Computed values

compound; symmetry; case; theory; ZPL for capture of a valence-band hole (initial charge state 0) [eV]; relaxation energy E_rel (hole capture, initial charge 0) [eV]; mean energy of the phonons coupled to hole capture by a centre of charge 0 [meV]; lower bound on the HR factor for hole capture at charge 0; classical NMP hole-capture barrier (initial charge state 0) [eV]; PL band maximum ħω_max for radiative capture of a VBM hole in charge state 0 [eV]
β-aluminum titanate; Cmcm, no. 63; F_O center, frac. coords [0, 0.04, 0.62], Wyckoff symbol 8f; r²SCAN with HSE06 band edges; 3.83; 0.70; 93; 7.5; 3.51; 3.13